DFT results

HSE06 on r²SCAN+rVV10 geometries run on periodic stack of TiO2 and SnO2 (001) layers sharing one rutile lattice, alternating layers 1 and 3 cation planes thick, mechanically free (remark: not checked against measurements) finished: relative energy vs. 0.25 rutile TiO2 + 0.75 rutile SnO2 = 68.2 meV per formula unit
PBE0-D3(BJ)/SMD//B3LYP-D4 run on aqueous cleavage of the B-O bond of B(OH)2-OSi(OH)3 (a cluster model of borosilicate glass) by F⁻ with NH4⁺, with 3 extra water molecules treated explicitly, 1 mol L⁻¹ preassembled etchant, via an associative pathway (remark: this method missed its lab check; the change with temperature is unreliable) finished: log10 of the per-bond transition state theory rate in s⁻¹ at 80 °C with 1 M preformed etchant complex = 2.7
HSE06 run on P21/c monoclinic ZrO2 with 3.12% La and 3.12% Ga cation-site substitution and 1.56% compensating O-site vacancies, unstressed, disorder represented by a single Zr30LaGaO63 quasirandom cell (remark: not checked against measurements) finished: shortest lattice parameter of the pseudocubic cell = 5.155 angstrom, median of the three pseudocubic lattice parameters = 5.194 angstrom, longest edge of the pseudocubic cell = 5.338 angstrom
transition-state theory on optB88-vdW//r²SCAN+rVV10 run on bare (110) face of tungsten, reaction CoCp(CO)2 → Co(C5H5)(CO)* + CO* (CoCp(CO)2 = dicarbonyl(cyclopentadienyl)cobalt), surface cell area 1.13 nm², p = 10 Pa (remark: r2SCAN+rVV10 missed its lab check on sticking probabilities; an upper limit; no saddle was found) finished: base-10 logarithm of the reactive sticking coefficient, 250 °C = 0.0
PBE0-D3(BJ) on r²SCAN+rVV10 geometries run on non-crystalline MgSiO3, reaction Si-O + H2O → Si-OH + H-O of one molecule with one Si-O bond, for one 1.6 Å Si–O bond chosen for a low-energy transition state, attacked Si bonded to 4 O, leaving O bonded to 1 Si and 3 Mg at 116°, 118° and 139° to that bond (remark: the same calculation in r2SCAN+rVV10 missed its lab check on reaction energies; a learned potential made the glass; other bonds change too; the search is unsure in glasses with a metal; the attacked bond doesn't fully break; counted from a lower form of the glass) finished: ΔE_r with respect to the isolated gas molecule and the empty glass host (exothermic if < 0) = -0.15 eV
PBEsol ΔSCF on r²SCAN+rVV10 geometries run on GaN(10-10) with one NH2 on each surface Ga atom and one H on each surface N atom, Cl atom (in Cl3Hf; bonded to Hf; accepting an H bond from N; one of 3 alike) of the adsorbed product of the step N-H* + HfCl4 → N-HfCl3* + HCl, at a coverage of 1.01/nm² (remark: not checked against measurements; the product may have lower forms) finished: Cl 2p3/2 core-level shift with respect to Hf-bound Cl in gaseous HfCl4 = -3.39 eV
r²SCAN on rescaled PBEsol geometries run on CoAl in Pm-3m, No. 221, freestanding 0.85-nm-diameter nanowire oriented along the [110] direction, 20 atoms/cell, cell formula Al10Co10 (remark: not checked against measurements) finished: energy ΔE above the bulk crystalline phase (T = 0 K) = 0.937 eV/atom, excess energy per unit nominal surface area at 0 K = 2.83 J/m²
r2SCAN run on amorphous Ga2O3, Ga atom (bonded to 4 O; 3.56 Å from the defect) at interstitial H (charge +1; as a hydroxyl; nearest metals Ga at 2.5 Å, Ga at 2.7 Å, Ga at 2.8 Å, Ga at 2.8 Å and Ga at 2.8 Å) (remark: not checked against measurements; a learned potential made the glass; without the cell's charged background, about 0.2 eV higher per unit of positive charge; with the core hole its sign may differ) finished: initial-state Ga 1s binding energy relative to the average for gallium in the defect-free film = 0.20 eV, initial-state contribution to the Ga 1s binding energy shift, referenced to the same atom with no defect present = 0.09 eV
RPBE//rev-vdW-DF2 run on skutterudite CoP3 (remark: not checked against measurements) finished: formation energy per atom (from solid Co and black phosphorus) = -0.50 eV/atom
r2SCAN run on amorphous InGaZnO_x (In/Ga/Zn molar ratio 1/3/2), O atom (bonded to 3 Ga; 2.84 Å from the defect) at an O vacancy holding two H (charge +2; as one H on metal and a hydroxyl; the missing O was bonded to 2 Ga and 1 Zn; nearest metals Ga at 1.9 Å, Ga at 2.0 Å, Zn at 2.9 Å, Ga at 3.3 Å and Ga at 3.3 Å) (remark: not checked against measurements; a learned potential made the glass; without the cell's charged background, about 0.2 eV higher per unit of positive charge; with the core hole its sign may differ) finished: initial-state O 1s binding energy relative to the average for oxygen in the defect-free film = 0.91 eV, initial-state contribution to the O 1s binding energy shift, referenced to the same atom with no defect present = 0.36 eV
harmonic transition-state theory on RPBE//rev-vdW-DF2 run on surface reaction Ni(TMEDA)Cl2(ads) + Al(C2H5)2(ads) → Ni(TMEDA)Cl(ads) + Al(C2H5)2Cl(ads) on NiAl(110) with Al/Ni termination, tmeda: tetramethylethylenediamine (remark: further bonds break past the saddle) finished: log10(k_f/s⁻¹) at 200 °C, per site at unit coverages = 6.6, log10(k_f/s⁻¹) at 300 °C, per site at unit coverages = 7.5, log10(k_f/s⁻¹) at 400 °C, per site at unit coverages = 8.2, log10 of the site-normalized backward rate constant in s⁻¹ at unit coverages, 300 °C = 1.6
rev-vdW-DF2//r²SCAN+rVV10 run on clean GaAs(001)(2×4)-β2, reaction SiH4(g) → SiH3* + H* (dissociative adsorption; SiH3 goes to the As atom and H to the Ga atom) at a threefold atom at the trench's edge and the dimer atom that it bears (bare Ga and bare As), surface supercell of 2.55 nm² (remark: r2SCAN+rVV10 missed its lab check on barriers) finished: ΔE‡ (from the adsorbed state) = 1.12 eV, energy of the transition state above the separated reactants = 0.83 eV, activation energy of the reverse reaction = 1.31 eV, overall kinetic barrier (largest cumulative energy climb between any state and a later one) = 1.12 eV
r2SCAN run on amorphous InGaZnO_x (In/Ga/Zn molar ratio 4/2/3), In atom (bonded to 6 O at 2.13 to 2.27 Å), non-defective cell, melt-quench realization 1 (remark: such values missed their lab check, which had only other elements; a learned potential made the glass) finished: C_Q (e²qQ/h) of ¹¹⁵In = -119 MHz, electric field gradient asymmetry parameter = 0.50
ωB97X-D3(BJ) run on gaseous Ru(C6H6)(chd)⁻, doublet, anion of: (benzene)(1,3-cyclohexadiene)ruthenium (remark: more diffuse functions might bind the anion more; the ion is at best metastable) finished: shortest centre–ligand Ru–C bond distance = 2.093 angstrom, longest center-to-ligand Ru–C distance = 2.615 angstrom, C6H6-Ru-chd angle = 176 degrees
PBEsol run on SiO2(101) (α-cristobalite, 4.9 single silanols/nm²), band of the O-H stretch of weakly hydrogen-bonded OH bonded to Si (one mode per cell) at the reacting site after the step O-H* + SiMe2(NMe2)2 → O-SiMe2(NMe2)* + HNMe2, simulation cell of 1.6 nm² (remark: such values missed their lab check in r2SCAN+rVV10; the product may have lower forms) finished: harmonic wavenumber = 3534 cm^-1
LAK on r²SCAN geometries run on amorphous In-Ga oxide (In:Ga = 1:2), O atom (neighbours Ga at 1.85 Å (which has 3 O), In at 2.11 Å (6 O), Ga at 2.14 Å (6 O), In at 2.27 Å (6 O); 3.99 Å from the defect) at an O vacancy holding one H (charge 0; as H on metal; the missing O was bonded to 1 In and 2 Ga; nearest metals Ga at 1.6 Å, Ga at 1.7 Å, In at 2.9 Å, Ga at 3.1 Å and Ga at 3.2 Å) (remark: a learned potential made the glass; this form is never the stable one in HSE06) finished: site-projected s spin magnetisation (PAW sphere) = 0.004 electrons, p-projected spin density integrated over the atomic PAW sphere = 0.058 electrons